Relaxed structures from a DFT study of these cases:
- H2O adsorbed on a full inhibitor layer of 1,3-dimethylimidazol-2-ylidene (bound by IMe → C5H7N2* + ½ H2; 3.8 per nm²) on bare Ru(0001)
- the reaction C5H7N2* + H2O → IMe + OH* at a full inhibitor layer of 1,3-dimethylimidazol-2-ylidene (bound by IMe → C5H7N2* + ½ H2; 3.8 per nm²) on bare Ru(0001)

They can include metastable forms and reference structures, such as a clean host or a free molecule. Learned potentials proposed many of the starting structures, and made any amorphous part.

A slab (C30H42N12Ru100), relaxed in r2SCAN+rVV10 with the first 50 atoms held:
184
Lattice="13.485 0 0 -6.7425 11.6784 0 0 0 27.5" pbc="T T F"
Ru 0 1.557 6
Ru 2.697 1.557 6
Ru 5.394 1.557 6
Ru 8.091 1.557 6
Ru 10.788 1.557 6
Ru -1.349 3.893 6
Ru 1.348 3.893 6
Ru 4.045 3.893 6
Ru 6.742 3.893 6
Ru 9.439 3.893 6
Ru -2.697 6.229 6
Ru 0 6.229 6
Ru 2.697 6.229 6
Ru 5.394 6.229 6
Ru 8.091 6.229 6
Ru -4.046 8.564 6
Ru -1.349 8.564 6
Ru 1.348 8.564 6
Ru 4.045 8.564 6
Ru 6.742 8.564 6
Ru -5.394 10.9 6
Ru -2.697 10.9 6
Ru 0 10.9 6
Ru 2.697 10.9 6
Ru 5.394 10.9 6
Ru 1.348 0.779 8.126
Ru 4.045 0.779 8.126
Ru 6.742 0.779 8.126
Ru 9.439 0.779 8.126
Ru 12.136 0.779 8.126
Ru 0 3.114 8.126
Ru 2.697 3.114 8.126
Ru 5.394 3.114 8.126
Ru 8.091 3.114 8.126
Ru 10.788 3.114 8.126
Ru -1.349 5.45 8.126
Ru 1.348 5.45 8.126
Ru 4.045 5.45 8.126
Ru 6.742 5.45 8.126
Ru 9.439 5.45 8.126
Ru -2.697 7.786 8.126
Ru 0 7.786 8.126
Ru 2.697 7.786 8.126
Ru 5.394 7.786 8.126
Ru 8.091 7.786 8.126
Ru -4.046 10.121 8.126
Ru -1.349 10.121 8.126
Ru 1.348 10.121 8.126
Ru 4.045 10.121 8.126
Ru 6.742 10.121 8.126
Ru -0.001 1.563 10.247
Ru 5.394 1.552 10.248
Ru 8.095 1.552 10.239
Ru 10.795 1.563 10.228
Ru -1.343 3.891 10.24
Ru 1.35 3.895 10.228
Ru 4.047 3.9 10.244
Ru 6.741 3.897 10.245
Ru 2.704 6.213 10.241
Ru 5.404 6.216 10.241
Ru 4.043 8.539 10.235
Ru -4.042 8.565 10.241
Ru -1.356 8.582 10.237
Ru 6.757 8.556 10.243
Ru -5.383 10.905 10.245
Ru -2.687 10.894 10.245
Ru 2.68 10.9 10.247
Ru 5.388 10.898 10.246
Ru 2.693 1.557 10.253
Ru 9.447 3.893 10.255
Ru -2.702 6.222 10.254
Ru 0 6.208 10.254
Ru 8.107 6.214 10.258
Ru 1.341 8.565 10.259
Ru 0.01 10.908 10.271
Ru 12.17 0.726 12.3
Ru 1.383 0.812 12.26
Ru 4.037 0.808 12.276
Ru 9.457 0.766 12.318
Ru 2.709 3.122 12.273
Ru 5.364 3.129 12.267
Ru 8.097 3.147 12.268
Ru 10.815 3.083 12.27
Ru -1.302 5.427 12.285
Ru 1.347 5.439 12.284
Ru 6.768 5.426 12.287
Ru 2.683 7.737 12.259
Ru -2.664 7.792 12.296
Ru -0.008 7.777 12.266
Ru 5.365 7.817 12.306
Ru 8.096 7.754 12.317
Ru 4.042 10.097 12.253
Ru 6.746 10.107 12.256
Ru 6.719 0.876 12.388
Ru -4.09 10.14 12.411
Ru 1.391 10.055 12.412
Ru -1.314 10.175 12.375
Ru 0.001 3.077 12.476
Ru 9.539 5.393 12.47
Ru 4.082 5.458 12.464
C 12.698 0.239 14.305
C -2.268 7.737 14.342
C 9.48 0.611 14.415
C 6.392 1.043 14.416
H 1.08 7.387 14.425
C 8.021 7.689 14.425
C 4.917 8.197 14.357
C 1.891 9.949 14.436
C -4.593 10.044 14.423
H 6.8 11.214 14.413
C -0.135 2.659 14.468
H 9.776 2.902 14.465
C 10.325 5.414 14.459
C 4.16 5.808 14.476
H -1.19 7.84 14.513
H 4.072 8.886 14.503
C -1.179 10.377 14.503
H 7.736 3.552 14.588
H 3.706 0.617 14.682
H 2.662 3.533 14.671
H 6.033 3.921 14.744
H 10.429 0.964 14.803
H 8.693 1.256 14.788
H 1.24 5.038 14.811
H 8.759 6.999 14.81
H 7.057 7.336 14.788
H -2.751 8.567 14.85
H 5.125 11.436 14.83
H 2.1 1.295 14.94
H 5.76 8.666 14.871
H -0.561 9.578 14.906
H -2.187 10.242 14.89
N -2.659 6.544 15.043
N 8.286 8.983 15.048
N 2.514 11.003 15.035
N -0.438 1.447 15.051
H -0.449 5.436 15.096
N 4.586 6.968 15.08
N -0.705 11.609 15.114
C 6.861 3.398 15.229
H 4.213 2.939 15.259
C 2.841 0.606 15.351
N 6.57 1.995 15.408
C 10.043 3.155 15.496
C 3.399 3.631 15.478
C 0.397 4.872 15.492
C 1.249 7.708 15.463
N 1.794 9.038 15.474
N -4.43 10.949 15.456
N 0.086 3.471 15.56
N 10.219 4.569 15.551
N 3.86 4.994 15.553
H 10.974 2.658 15.763
H 1.967 7.027 15.92
H 0.306 7.672 16.017
H 9.255 2.826 16.174
H 7.057 3.846 16.206
H 3.151 0.933 16.344
C -0.387 1.511 16.425
H 2.932 3.366 16.429
C -2.527 6.436 16.405
C 8.089 9.218 16.388
C 2.787 10.776 16.361
C 6.02 0.152 16.47
H 0.647 5.218 16.495
C 4.578 6.864 16.452
C 2.336 9.535 16.64
C -4.919 10.458 16.647
C 6.351 1.451 16.659
C -0.063 2.786 16.749
C -2.904 5.179 16.726
C 4.126 5.623 16.754
H 12.9 0.646 17.035
H -2.18 7.261 17.002
H 7.649 8.473 17.028
H 3.263 11.523 16.974
H 4.875 7.686 17.08
H -0.974 11.051 17.168
H 2.362 8.947 17.542
H 6.455 2.037 17.556
H -4.884 11.036 17.554
H 0.059 3.27 17.704
H 10.558 4.652 17.665
H 3.967 5.135 17.7

A slab (C25H36N10ORu100), relaxed in r2SCAN+rVV10 with the first 50 atoms held:
172
Lattice="13.485 0 0 -6.7425 11.6784 0 0 0 27.5" pbc="T T F"
Ru 0 1.557 6
Ru 2.697 1.557 6
Ru 5.394 1.557 6
Ru 8.091 1.557 6
Ru 10.788 1.557 6
Ru -1.349 3.893 6
Ru 1.348 3.893 6
Ru 4.045 3.893 6
Ru 6.742 3.893 6
Ru 9.439 3.893 6
Ru -2.697 6.229 6
Ru 0 6.229 6
Ru 2.697 6.229 6
Ru 5.394 6.229 6
Ru 8.091 6.229 6
Ru -4.046 8.564 6
Ru -1.349 8.564 6
Ru 1.348 8.564 6
Ru 4.045 8.564 6
Ru 6.742 8.564 6
Ru -5.394 10.9 6
Ru -2.697 10.9 6
Ru 0 10.9 6
Ru 2.697 10.9 6
Ru 5.394 10.9 6
Ru 1.348 0.779 8.126
Ru 4.045 0.779 8.126
Ru 6.742 0.779 8.126
Ru 9.439 0.779 8.126
Ru 12.136 0.779 8.126
Ru 0 3.114 8.126
Ru 2.697 3.114 8.126
Ru 5.394 3.114 8.126
Ru 8.091 3.114 8.126
Ru 10.788 3.114 8.126
Ru -1.349 5.45 8.126
Ru 1.348 5.45 8.126
Ru 4.045 5.45 8.126
Ru 6.742 5.45 8.126
Ru 9.439 5.45 8.126
Ru -2.697 7.786 8.126
Ru 0 7.786 8.126
Ru 2.697 7.786 8.126
Ru 5.394 7.786 8.126
Ru 8.091 7.786 8.126
Ru -4.046 10.121 8.126
Ru -1.349 10.121 8.126
Ru 1.348 10.121 8.126
Ru 4.045 10.121 8.126
Ru 6.742 10.121 8.126
Ru 8.1 1.547 10.238
Ru -0.005 1.564 10.243
Ru 2.698 1.558 10.246
Ru 5.404 1.555 10.235
Ru 10.786 1.563 10.231
Ru 1.342 3.897 10.232
Ru 4.048 3.892 10.246
Ru 6.727 3.895 10.239
Ru 2.694 6.219 10.249
Ru 8.096 6.23 10.225
Ru 4.038 8.546 10.238
Ru -4.044 8.567 10.243
Ru -1.337 8.567 10.233
Ru -2.681 10.892 10.244
Ru 5.392 10.897 10.241
Ru -1.334 3.889 10.262
Ru 9.458 3.898 10.257
Ru -2.682 6.214 10.271
Ru -0.013 6.202 10.259
Ru 5.388 6.221 10.259
Ru 1.342 8.559 10.261
Ru 6.752 8.564 10.271
Ru -5.378 10.902 10.259
Ru 0.009 10.908 10.264
Ru 2.681 10.904 10.252
Ru 12.174 0.71 12.289
Ru 1.422 0.788 12.268
Ru 4.027 0.793 12.272
Ru 9.471 0.762 12.342
Ru 2.716 3.113 12.267
Ru 5.38 3.122 12.263
Ru 8.116 3.109 12.262
Ru 10.782 3.088 12.275
Ru 1.322 5.436 12.295
Ru 6.761 5.452 12.293
Ru 9.406 5.462 12.312
Ru 2.683 7.737 12.273
Ru -2.669 7.819 12.309
Ru -0.005 7.756 12.277
Ru 5.358 7.811 12.32
Ru 8.101 7.786 12.306
Ru -4.043 10.135 12.281
Ru 4.034 10.095 12.262
Ru 6.775 10.136 12.304
Ru 6.74 0.852 12.368
Ru 4.056 5.441 12.431
Ru 1.375 10.051 12.393
Ru -1.346 10.189 12.357
Ru 0.041 3.046 12.454
Ru -1.408 5.407 12.481
O 8.049 6.258 13.872
C 12.897 0.045 14.189
H 6.861 10.832 14.248
C 9.59 0.539 14.439
C 6.447 1.054 14.386
C 0.288 2.415 14.389
H 11.397 2.723 14.379
C -2.245 5.399 14.435
C 4.349 5.616 14.447
H 0.738 7.446 14.39
C -2.627 7.854 14.41
C 5.255 7.958 14.442
C 1.862 9.912 14.41
H 8.23 3.191 14.454
C -1.404 10.507 14.479
H 2.914 3.241 14.632
H 1.487 4.857 14.668
H -1.714 8.329 14.749
H 10.577 0.802 14.802
H 4.582 2.751 14.84
H 6.686 3.999 14.816
H 8.104 6.276 14.835
H 6.264 8.171 14.816
H -3.477 8.422 14.807
H 4.603 8.774 14.786
H 5.317 11.405 14.821
N 0.084 1.142 14.901
H 8.877 1.23 14.883
H -0.747 9.739 14.892
H -2.417 10.341 14.859
N -2.651 6.558 15.038
N 2.554 10.918 15.024
N 5.796 0.077 15.071
N 4.807 6.73 15.1
C 7.398 3.255 15.182
C 3.777 3.328 15.299
N 6.782 1.965 15.37
C 11.033 3.04 15.364
N -2.449 4.472 15.45
C 1.025 7.718 15.416
N 1.717 8.983 15.426
H 10.022 2.679 15.517
N 0.667 3.131 15.506
N 4.152 4.709 15.468
C 0.918 4.55 15.557
H -0.014 5.113 15.567
H 1.704 6.943 15.773
H 0.134 7.758 16.049
H 11.687 2.606 16.126
H 7.826 3.587 16.132
C 0.364 1.086 16.247
H 3.525 2.9 16.27
C -3.07 6.376 16.33
C 2.833 10.633 16.339
C 5.728 0.35 16.417
H 1.503 4.767 16.452
C 4.879 6.527 16.459
C 6.345 1.539 16.609
C 0.724 2.333 16.63
C 10.537 5.055 16.591
C 2.311 9.413 16.593
C 4.472 5.255 16.694
H 0.279 0.168 16.803
H -3.401 7.202 16.936
H 3.37 11.325 16.965
H 5.208 7.303 17.128
H -1.481 11.35 17.111
H 6.505 2.125 17.498
H 10.301 4.472 17.465
H 2.314 8.805 17.481
H 1.012 2.724 17.591
H 4.387 4.691 17.608
